DFT results

Zn4CoIr7 [C2] | GGA-PBEsol | magnetic moment 0.2 μ_B/atom
CrAl3 [I4/mmm, no. 139] | r²SCAN+rVV10 | volume per atom 15 Å3/atom
Co2Sn3 [P-3m1, no. 164] | GGA-PBEsol | enthalpy of formation -0.1 eV per atom
GeSc2Se4, 2D sheet | rev-vdW-DF2 (remark: doubtful) | ionization potential (IP) 5.3 eV
TaNbN2 [Imm2], -3% biaxial strain in the (001) plane, other dimensions held | GGA-PBEsol | softest optical mode frequency at q = 0 (negative if unstable) 208.3 cm^-1
Ba6NiAu [P-31c, no. 163] | PET-OMAD-S (machine-learned potential) | volume per atom 47 Å3/atom
GeSc2Te4 [I-4, no. 82] | PET-MAD-S 1.6 (machine-learned potential) | Hill-averaged shear modulus GH 5.06 GPa | Hill-averaged Young's modulus 13.96 GPa | C11 25.26 GPa | C12 17.37 GPa | C13 16.50 GPa | C33 24.15 GPa
C4H10N2O4 [P212121] | r²SCAN+D3(BJ) | directional harmonic mean hole mass ⟨1/mh*⟩⁻¹ 4.114 m_e
Mn6Zn7 [R-3m] | r2SCAN meta-GGA (remark: not the ground state) | mass density 6.892 g/cm3 | mean nearest-neighbour (NN) spacing 2.576 Å | cell length a 4.935 Å | c-axis length 26.98 Å | first-shell ⟨d⟩ at the Mn site 2.917 Å
Mg2AgGaSeO3 [Cm] | GGA-PBEsol | volume per atom 15 Å3/atom
ScGa [Pnma, no. 62], fixed ScSi cell | r²SCAN+SOC | electronic DOS in a window of about ±0.2 eV centered on the Fermi energy 0.683 states/eV per atom
C14H8Se2 [Pbca, no. 61], P = 2 GPa | N12 | directional harmonic mean hole mass ⟨1/mh*⟩⁻¹ 1.288 m_e